DFT results

cubic SiP₂ by hybrid DFT (HSE06) (remark: doubtful: it includes the strain energy of another functional's geometry) → formation energy -0.14 eV per atom
Cu₂InAlO₄ [P2/m, monoclinic] by DFT (PBEsol) (remark: without LO-TO splitting) → highest zone-center phonon 702 cm⁻¹
MgFe₂TaO₆ [R3, rhombohedral] by DFT (r2SCAN) (remark: not the ground state) → density 6.407 g/cm³, mean distance to the nearest neighbour 1.966 Å, lattice constant a 5.160 Å, lattice constant c 13.92 Å, mean distance from the Fe site to its 6 nearest neighbours 2.095 Å
HfZrTi₂Si₈ [Pm, monoclinic] by optB88-vdW → calculated band gap 0.00 eV
GeH₃Br [Cmc2₁, orthorhombic] by PBEsol+D3(BJ) → volume 15.0 Å³ per atom
CFN [Imm2, orthorhombic], at a pressure of 2 GPa by DFT-LDA → electron effective mass 0.88 electron masses
T′-La₂CuO₄ [I4/mmm, tetragonal], +1.6% (100) biaxial strain, out-of-plane dimension fixed by optB88-vdW+U → density of states within about 0.2 eV of the Fermi level 0.211 states/eV per atom
LaMn₂GeSi [I4mm, tetragonal], biaxially strained by +1% in the (001) plane by DFT (PBEsol) → lattice constant a 4.022 Å, lattice constant c 10.57 Å, density 6.788 g/cm³, mean distance to the nearest neighbour 2.526 Å, shortest distance from Ge to its first shell of neighbours 2.422 Å, longest distance from Ge to its first shell of neighbours 2.422 Å
GeInGaTe₄, 2D form, constrained to the GeBiGaTe₄ lattice by DFT-LDA → calculated band gap 0.00 eV
ZrGeO₄ [P4̄m2, tetragonal] by HSE06@PBE → calculated band gap 2.58 eV
Co6NiTa2Sn2 [P3m1] by BEEF-vdW → volume 14.1 Å³ per atom
zircon-type LuVO4 [I41/amd] by AM05 → electron effective mass 1.05 electron masses
clinopyroxene MnGeO₃, ferromagnetic (001) sheets with alternating magnetization by DFT (r2SCAN) → density 4.925 g/cm³, mean distance to the nearest neighbour 1.820 Å; vs experimental value: MnGeO3 (orthopyroxene, Pbca): density = 4.777 g/cm³ (calculated from lattice constants, X-ray diffraction)
ZrTi₂SnS₈ [P3m1, trigonal] by rVV10 (remark: without LO-TO splitting) → highest zone-center phonon 357 cm⁻¹
V3Re5 [P4/mmm] by DFT (PBEsol) → volume 13.9 Å³ per atom
NbMo3Se6Te2 [P3m1], at 6 GPa by r²SCAN+D3(BJ) → change in volume -9.081 %
KGeO₂H [Cmcm, orthorhombic] by DFT (PBEsol) → formation energy -0.95 eV per atom
Cu₂CdSnS₂Se₂ [Amm2, orthorhombic] by rMS-RPBEl (remark: doubtful: the gap is so narrow that the bands may be crossed or inverted) → calculated band gap 0.04 eV
Fe₂PdMn₆ [C2/m, monoclinic], constrained to the Fe₂PdNi₆ lattice by DFT (PBEsol) (remark: doubtful) → magnetic moment 0.19 μB per atom
GaSc2N3 [Cmcm], +3% biaxial strain in the (100) plane by DFT (r2SCAN) → lattice constant a 3.450 Å, lattice constant b 19.57 Å, lattice constant c 4.638 Å, density 4.277 g/cm³, mean distance to the nearest neighbour 2.034 Å, shortest distance from Ga to its first shell of neighbours 1.936 Å
Ge₆Se₅Te [C2/m, monoclinic] by DFT (r2SCAN) → shortest distance from Ge to its first shell of neighbours 2.617 Å, longest distance from Ge to its first shell of neighbours 3.169 Å
Hf₂TaPtS₈ [P3m1, trigonal] by vdW-DF2 → density of states within about 0.4 eV of the Fermi level 0.251 states/eV per atom
Al₄B₂N₄AsP [Cm, monoclinic], constrained to the Ga₄B₂N₄AsP lattice by DFT (r2SCAN) → electron effective mass 0.33 electron masses
Ta₂VS₆ [P3̄1m, trigonal] by r²SCAN+D3(BJ) (remark: doubtful) → formation energy -1.24 eV per atom